Within r2SCAN meta-GGA, Ba$_{2}$Pd$_{4}$CuSn$_{3}$ (P$\bar{4}$m2) is found to have a DOS near E$_{F}$ (about ±0.4 eV) of 0.545 states/eV per atom.